Simulation summary

Li2Tl2In in No. 139 by DFT (r2SCAN) => density 8.02 g/cm³, energy above competing phases 46 meV/atom, cohesive energy 2.15 eV/atom, states at Fermi level 0.27 per eV per atom
BaPdBi3 in No. 107 by r2SCAN with spin-orbit coupling => mean spin splitting at the Fermi level in r2SCAN 237 meV
ZrBr4 in Cmmm by r2SCAN+rVV10 => formation energy -1.52 eV per atom [observed: ZrBr4 (Pa-3): formation enthalpy = -760.7 kJ/mol, or -1.577 eV/atom (single crystal, 298.15 K, solution calorimetry)]
TaNbSe2S4 in P21/m by r2SCAN+rVV10, from the Fermi surface => mean plasma frequency 1.69 eV
wurtzite-stannite Cu2CdGeS4 in Pmn21 by hybrid DFT (HSE06) => calculated least direct gap 1.68 eV [observed: band gap = 2.05 eV (orthorhombic)]
HfTiCu in No. 129 by r2SCAN+rVV10 => net magnetic moment 0.00 μB per atom
CaRhH2 in P4/mmm by DFT (r2SCAN) => phonon-limited resistivity at 300 K along the best direction in r2SCAN 2.81 μΩ cm, ratio of the highest to the lowest resistivity by direction in r2SCAN 2.87, phonon-limited resistivity at 77 K by Ziman's formula in r2SCAN 0.45 μΩ cm, rise of the phonon-limited resistivity with temperature at 300 K 0.51 % per K, Drude lifetime of the electrons at 300 K in r2SCAN 44.6 fs, plasma energy in r2SCAN 5.53 eV
YNiCu4 in No. 187 by r2SCAN+rVV10 => formation energy -0.22 eV per atom
BaMg2Au2 in I4/mmm by DFT (r2SCAN) => resistivity at 300 K of a square wire 8 nm wide in r2SCAN 26.5 μΩ cm
Na4LiAgBi2 in P-6m2 by DFT (r2SCAN) => density 4.79 g/cm³, energy above competing phases 14 meV/atom, cohesive energy 2.11 eV/atom, states at Fermi level 0.01 per eV per atom
K3PdC2F in No. 123 by r2SCAN+rVV10 with independent particles and HSE06's gap, where absorption reaches 1 per μm (remark: by direct transitions alone, 0.25 eV above the indirect gap) => photon energy at which absorption reaches 1 per μm 2.10 eV
CsAg2HS2 in No. 156 by DFT (r2SCAN) => net magnetic moment 0.00 μB per atom
RbCu3Br2Cl2 in No. 5 by DFT (r2SCAN) => net magnetic moment 0.00 μB per atom
Sr2Re3O12Cl in No. 2 by hybrid DFT (HSE06) => calculated band gap 4.88 eV
cesium hydride in No. 221 by r2SCAN+rVV10 => mean electron effective mass 0.54 electron masses
Rb2AlH5 in No. 123 by DFT (r2SCAN) => net magnetic moment 0.00 μB per atom
potassium germyl in No. 160 by hybrid DFT (HSE06) => calculated band gap 3.60 eV
Sr2Ge2TeO9 in No. 23 by DFT (PBEsol) => density 5.22 g/cm³
BaCeAl2O6 in No. 123 by r2SCAN, harmonic => lowest optical phonon at Γ (negative if imaginary) by r2SCAN 36 cm⁻¹, highest phonon at Γ without the LO shift by r2SCAN 720 cm⁻¹, lowest phonon among the waves that double the cell (negative if imaginary) by r2SCAN -83 cm⁻¹, most imaginary phonon (negative, or 0 if there is none) by r2SCAN -83 cm⁻¹, top of the phonon spectrum by r2SCAN 801 cm⁻¹
ThGeSb in No. 129 by DFT (r2SCAN) => net magnetic moment 0.00 μB per atom
NaZn3GaO5 in No. 1, gap: HSE06, wavelength: 589, thickness: 500 by r2SCAN with independent particles and HSE06's gap, at long wavelengths => long-wave refractive index by independent particles 1.84, long-wave birefringence by independent particles 0.004
SrTeO3 in P1, no spin by DFT (r2SCAN) => formation energy -2.06 eV per atom
RbClF2 in No. 140 by G₀W₀@r2SCAN (with r2SCAN's spin-orbit coupling added) => calculated least direct gap by G0W0 with spin-orbit coupling 7.42 eV, calculated excess of the least direct gap over the band gap by G0W0 with spin-orbit coupling 0.11 eV
Ti2NbB2 in No. 127 by linear response in PBEsol => electron-phonon coupling λ 0.56
Na3AgSn2O6 in No. 12, temperature: 300 by Boltzmann equation in PET-MAD, on a structure that the potential relaxed and DFT didn't => share of the lattice thermal conductivity that is tunnelling between modes at 300 K by the Boltzmann equation in a learned potential 16 %, share of the heat-carrying phonons' scattering that is by four-phonon collisions at 300 K by the Boltzmann equation in a learned potential 18 %, free path beyond which half of the heat is carried at 300 K by the Boltzmann equation in a learned potential 8.7 nm
Ba4Mo5O15 in No. 83 by DFT (PBEsol) => net magnetic moment 0.00 μB per atom
VMoPt in P4/mmm by DFT (r2SCAN) => calculated band gap 0.00 eV
ordered Cs0.5K0.5ClF in No. 123, spin-restricted by DFT (r2SCAN) => volume 25.9 Å³ per atom
RbLiSe in No. 129 by r2SCAN+rVV10 => density 3.65 g/cm³, energy above competing phases -52 meV/atom, cohesive energy 3.11 eV/atom
Li4CdP2 in No. 166 by r2SCAN, of the electrons alone, at long wavelengths => birefringence 0.692, refractive index 2.483
K2HfS2F2 in No. 15 by r2SCAN+rVV10 => density 3.86 g/cm³, energy above competing phases 63 meV/atom, cohesive energy 4.94 eV/atom
Ba2AgPS in No. 194 by BEEF-vdW => volume 29.6 Å³ per atom